r2SCAN ΔSCF on r2SCAN+rVV10 geometries predicts that a surface Ti atom (bonded to 5 O, and to Cl of the adsorbate; 1.5 Å below the adsorbate-free surface's top heavy atom) beside the adsorbed product of the step O-H* + TiCl4 → O-TiCl3* + HCl on OH-terminated anatase TiO₂(001) (4.7 terminal OH nm⁻²) (adsorption density 0.78 nm⁻²) (remark: its lab check passed, but had no case like this; the real surface's full reconstruction is left out; the product may have lower forms; less sure, as electrons probably drifted into a level that the hole pulls down; less sure for a transition metal in a compound) has a Ti 2p3/2 CLS relative to the substrate component of 0.03 eV and a final-state component of the Ti 2p3/2 CLS (referenced to the substrate line) of -0.01 eV.

PBEsol ΔSCF on r2SCAN+rVV10 geometries predicts that a surface Ti atom (bonded to 8 Si, and to O of the adsorbate; 0.2 Å above the adsorbate-free surface's top heavy atom) beside intact adsorbed MoOCl4 on TiSi₂(001) (Strukturbericht C54, clean surface) (adsorption density 0.64 nm⁻²) (remark: its lab check passed, but had no case like this; the thin slab distorts; the surface is metastable, as it has a lower form; partly dissociated, with a bond stretched by over 18%; at best metastable, as a reacted form is lower) has a Ti 2p3/2 CLS relative to the substrate component of 0.77 eV.

RPBE ΔSCF on r2SCAN+rVV10 geometries gives a surface Ti atom (bonded to 5 N, and to O of the adsorbate; 0.1 Å below the adsorbate-free surface's top heavy atom; one of 3 alike) beside intact adsorbed Si(nPr)(OMe)3 on bare TiN(100) surface (adsorption density 0.56 nm⁻²) (remark: its lab check passed, but had no case like this) a Ti 2p3/2 CLS relative to the substrate component of 0.13 eV.